Calculated properties

Task: estimate the DFT-r2SCAN result for Co$_3$MnN$_4$ (P-43m).
Answer: B$_0$ 215 GPa

Task: estimate the DFT-r2SCAN result for Li6TiSi (P4/nmm).
Answer: atomic volume 17.5 Å3/atom

Q: What does r2SCAN+rVV10 give for Sn2Sb2O5 (C2221)?
A: The mass per unit volume is 6.49 g/cm3, the formation energy ΔE$_{cp}$ relative to the most competing phases is 47 meV per atom, the energy of cohesion is 4.50 eV atom⁻¹ and the density of states at the Fermi level is 0.03 per eV per atom.

Q: What does r2SCAN+rVV10 give for HfTa$_2$O$_7$ (P6$_3$/m)?
A: The theoretical VBM–CBM gap is 4.28 eV.

Q: What does r2SCAN+U give for Cu$_3$WO$_6$ (Pa-3)?
A: The mass per unit volume is 6.68 g/cm3 and the formation energy ΔE$_{cp}$ relative to the most competing phases is 35 meV per atom.
As measured, Cu3WO6 (Pa-3) has a density of 6620 kg/m³.

Task: estimate the DFT-r2SCAN result for AlTaO$_4$ (C2/m).
Answer: mass per unit volume 6.41 g/cm3, formation energy ΔE$_{cp}$ relative to the most competing phases 10 meV per atom and energy of cohesion 7.00 eV atom⁻¹
In experiments on AlTaO4 (alumotantite, Pbcn), the density is 7.47 g/cm³.

Task: estimate the DFT-r2SCAN result for Mg$_3$InN$_3$ (P2/m).
Answer: total magnetic moment per atom 0.00 Bohr magnetons per atom

Q: What does r2SCAN+U give for Ni$_2$CoO$_3$ (P6$_3$/mmc)?
A: The theoretical VBM–CBM gap is 2.81 eV.

Q: What does r2SCAN+rVV10 give for AgNbSiS$_4$ (P4$_1$22)?
A: The heat of formation is -0.61 eV atom⁻¹.

Q: What does an optimally tuned hybrid with spin-orbit coupling give for chalcopyrite LiGaTe2 (I-42d)?
A: The theoretical VBM–CBM gap is 2.71 eV.
Experimentally, LiGaTe2 (I-42d) has a band gap of 2.31 eV (chalcopyrite).

Q: What does r2SCAN+rVV10 give for the (102) surface of Cs10MoAs14O3SI2 (P1)?
A: The E$_{surf}$ is 0.22 J m⁻².

Task: estimate the HSE06, with r2SCAN's spin-orbit correction result for hexagonal ZnSe (light: 520, lifetime: 1, gap: HSE06, bands: semilocal).
Answer: theoretical cell absorber E$_g$ 2.26 eV
In the lab, it shows a band gap of 2.8 eV (wurtzite, 0 K, direct).

Task: estimate the r2SCAN+rVV10 result for Ti$_2$VTeSe$_4$ (P1).
Answer: total magnetic moment per atom 0.00 Bohr magnetons per atom

Q: What does r2SCAN+U give for Ca3MgFe4(CO3)10 (P1)?
A: The heat of formation is -1.91 eV atom⁻¹.

Q: What does DFT-r2SCAN give for YFeSi$_2$ (Cmcm)?
A: The heat of formation is -0.60 eV atom⁻¹.

Task: estimate the r2SCAN+U result for CuTi$_2$MoO$_6$ (P-1).
Answer: heat of formation -2.51 eV atom⁻¹

Task: estimate the derived from DFT (r2SCAN) result for ZnGe$_2$(NH$_3$)$_2$(CH$_3$)$_2$SeS$_3$ (P1).
Answer: starting DFT (r2SCAN) gap for G0W0 2.94 eV

Task: estimate the DFT-r2SCAN result for TiTa$_3$C (P2$_1$/m).
Answer: atomic volume 15.3 Å3/atom

Q: What does DFT-r2SCAN give for SrCu$_2$Sn$_2$Bi$_4$ (P4/mmm)?
A: The mass per unit volume is 8.41 g/cm3, the formation energy ΔE$_{cp}$ relative to the most competing phases is 186 meV per atom, the energy of cohesion is 2.85 eV atom⁻¹ and the density of states at the Fermi level is 0.48 per eV per atom.

Q: What does DFT-r2SCAN give for GeRuO4 (Cmcm)?
A: The heat of formation is -1.32 eV atom⁻¹.

Q: What does DFT-r2SCAN give for FeRh$_2$Al$_3$ (P4/mmm)?
A: The atomic volume is 12.9 Å3/atom.

Task: estimate the BEEF-vdW result for Hf$_4$S$_5$ (Cm) (compare: mixture).
Answer: formation energy calculated with the BEEF-vdW functional -1.496 eV atom⁻¹, BEEF-vdW ensemble standard deviation of the formation energy 0.141 eV atom⁻¹, ensemble uncertainty of the reaction energy for formation from the competing phases 7 meV per atom and fraction of ensemble samples in which its formation from the competing phases is energetically favourable 52 %

Q: What does r2SCAN+DMFT at 600 K with a fixed double counting give for Co2VSi (P63/mmc) (double counting: fixed, bands: r2scan, kelvin: 600)?
A: The magnetic-ion character at the poorer band edge in DMFT, set to 0 if gapless or if a wide band determines the gap is 0.00 %.

Q: What does DFT-r2SCAN give for CaF$_2$ (P4$_2$/mnm)?
A: The mass per unit volume is 2.73 g/cm3, the formation energy ΔE$_{cp}$ relative to the most competing phases is 83 meV per atom and the energy of cohesion is 5.44 eV atom⁻¹.
Measurements on CaF2 (Fm-3m) find a cohesive energy of 1549 kJ/mol (atomization energy of the solid, per formula unit). Measurements on CaF2 (fluorite, Fm-3m) find a density of 3.2 g/cm³ (specific gravity).